First-principles data

1. sodium octafluoroprotactinate(V) (Na3PaF8) (space group Pm-3m, No. 221): r2SCAN + spin-orbit coupling r²SCAN bandgap including SOC 4.72 eV
2. Ge3(PO4)F3 (space group P1, No. 1): r2SCAN + spin-orbit coupling r²SCAN bandgap including SOC 4.57 eV
3. Cs6OBr4 (space group R-3c): r2SCAN + spin-orbit coupling r²SCAN bandgap including SOC 2.43 eV
4. Na3In2GaO6 (space group C2/m, No. 12): r2SCAN + spin-orbit coupling r²SCAN bandgap including SOC 2.97 eV
5. Ag2As3 (space group C2/m, No. 12): r2SCAN + spin-orbit coupling r²SCAN bandgap including SOC 0.43 eV
6. francium chloride (FrCl) (space group Fm-3m, No. 225): r2SCAN + spin-orbit coupling r²SCAN bandgap including SOC 4.71 eV
7. K2HgZn2H6 (space group P-1, No. 2): r2SCAN + spin-orbit coupling r²SCAN bandgap including SOC 2.99 eV
8. Ba2Ca2Bi3 (space group C2/m): r2SCAN + spin-orbit coupling r²SCAN bandgap including SOC 0.46 eV
9. CsCd2Cl5 (space group Cmcm, No. 63): r2SCAN + spin-orbit coupling r²SCAN bandgap including SOC 3.52 eV
10. WMoTe2Se2 (space group P3m1, No. 156): r2SCAN + spin-orbit coupling r²SCAN bandgap including SOC 0.62 eV
11. Ba2CeThO6 (space group P21/c): r2SCAN + spin-orbit coupling r²SCAN bandgap including SOC 2.05 eV
12. gallium metaphosphate (GaP3O9) (space group P21/c, No. 14): r2SCAN + spin-orbit coupling r²SCAN bandgap including SOC 6.23 eV
13. C6H8O3 (space group P21/c, No. 14): r2SCAN + spin-orbit coupling r²SCAN bandgap including SOC 3.96 eV
14. ZnSn(BO3)2 (space group R-3): r2SCAN + spin-orbit coupling r²SCAN bandgap including SOC 3.90 eV
15. Cs3SnGe2Cl9 (space group P-3m1, No. 164): r2SCAN + spin-orbit coupling r²SCAN bandgap including SOC 0.63 eV
16. YAuGeTe3 (space group P21/m, No. 11): r2SCAN + spin-orbit coupling r²SCAN bandgap including SOC 0.45 eV
17. BaCdZn2F8 (space group P-1, No. 2): r2SCAN + spin-orbit coupling r²SCAN bandgap including SOC 4.48 eV
18. MgBeSi2P4 (space group I-4): r2SCAN + spin-orbit coupling r²SCAN bandgap including SOC 1.56 eV
19. Cs4SrSn3Se9 (space group R3, No. 146): r2SCAN + spin-orbit coupling r²SCAN bandgap including SOC 2.10 eV
20. BaPbHgO2Br2 (space group Cm, No. 8): r2SCAN + spin-orbit coupling r²SCAN bandgap including SOC 2.88 eV
21. NaPb2IO6 (space group Fm-3m, No. 225): r2SCAN + spin-orbit coupling r²SCAN bandgap including SOC 3.03 eV
22. Fr2In4O7 (space group P-31m): r2SCAN + spin-orbit coupling r²SCAN bandgap including SOC 1.76 eV
23. RbCoH4 (space group C2/m, No. 12): r2SCAN + spin-orbit coupling r²SCAN bandgap including SOC 0.55 eV
24. potassium arsenide (K3As) (space group P63/mmc, No. 194): r2SCAN + spin-orbit coupling r²SCAN bandgap including SOC 0.54 eV
25. RbNa2AgO2 (space group Pnnm): r2SCAN + spin-orbit coupling r²SCAN bandgap including SOC 2.20 eV
26. C14H12BrClOS (space group P1, No. 1): r2SCAN + spin-orbit coupling r²SCAN bandgap including SOC 3.63 eV
27. RbLuGeS3 (space group P21/m, No. 11): r2SCAN + spin-orbit coupling r²SCAN bandgap including SOC 1.40 eV
28. Rb2TlGa3F12 (space group R-3m, No. 166): r2SCAN + spin-orbit coupling r²SCAN bandgap including SOC 5.08 eV
29. TlLaTiO4 (space group P4/nmm, No. 129): r2SCAN + spin-orbit coupling r²SCAN bandgap including SOC 2.66 eV
30. LiPbVO5 (space group C2/c, No. 15): r2SCAN + spin-orbit coupling r²SCAN bandgap including SOC 2.00 eV
31. Bi2AlSe2BrCl4 (space group P-1): r2SCAN + spin-orbit coupling r²SCAN bandgap including SOC 0.81 eV
32. CaBr2·4H2O (space group P-1, No. 2): r2SCAN + spin-orbit coupling r²SCAN bandgap including SOC 5.04 eV